DFT results

- InNbB₂O₆ [Pmn2₁, no. 31]: GW (G₀W₀@r2SCAN) computed minimum direct band gap 4.46 eV, quasiparticle weight at the valence band maximum 0.79, Z_CBM 0.80, computed band gap including spin-orbit coupling 4.45 eV, computed SOC-corrected minimum direct gap 4.45 eV
- CsCaSb [P4/nmm]: r2SCAN+rVV10 computed minimum direct band gap 2.20 eV, computed band gap including spin-orbit coupling 1.95 eV